A Zn atom (bonded to 4 O at 1.93 to 2.06 Å) in amorphous InGaZnO4 of low density (5.53 g/cm³) (defect-free, quenched sample 1) was studied in LAK on r2SCAN geometries (remark: such values missed their lab check; a learned potential made the glass), where its quadrupole coupling C_Q of ⁶⁷Zn equals -22.3 MHz.